Simulation summary

monoclinic PbTi3O7 (space group P21/m, no. 11), temperature: 300; Boltzmann equation in the hybrid HSE06; orientationally averaged κph at T = 300 K from the BTE with HSE06 force constants: 2.60 W/m-K; phonon thermal conductivity κph in the direction where it is lowest, from the Boltzmann equation with HSE06 at 300 K: 1.66 W/m-K; max/min LTC anisotropy at 300 K (DFT-HSE06 + BTE): 2.33; HSE06 mean relative line width of the phonon modes at 300 K from the Peierls-Boltzmann equation: 4.38 %; coherence fraction κC/κL at 300 K (HSE06, BTE): 31.55 %
monoclinic ScCrVSe4 (space group Cm, no. 8); r²SCAN; mass density: 5.25 g/cm3; decomposition energy ΔEd (compound minus competing phases): 30 meV atom⁻¹; cohesive energy per atom: 4.47 eV per atom
cubic Ta3Sb(2 2 1) slab (space group Pm-3n, no. 223); r²SCAN; surface energy per unit area: 2.14 J/m²
B1 CaPo; PBEsol, with HSE06's band energies; ρ_acoustic/ρ_total for holes, to the nearest 5%: 5 %; τm (holes): 28 fs; magnitude of the Seebeck coefficient at a hole concentration of 10¹⁸ cm⁻³ in that model: 370 μV/K; hole density-of-states effective mass (HSE06 bands): 0.49 mₑ; hole mobility weighted by the density-of-states effective mass to the power 3/2: 47 cm²/Vs